At the PET-OMat-S (machine-learned potential) level, HfTiSi3Ge (space group Cm) shows a formation energy of -0.51 eV per atom.
According to GFN1-xTB (tight binding), AlGaPAs (space group Pmc21) (1.5 GPa) has a volume of 21.7 Å³ per atom.
At the LDA level, B2 FeCo (space group Pm-3m) shows a magnetic moment of 2.21 μB per atom. In experiments on it, the saturation moment per atom is 2.4 μB (nearly complete atomic order).
According to LDA, RhCo (space group P-6m2) ((0001) plane strained biaxially by +1%) (remark: doubtful) has a volume of 12.0 Å³ per atom.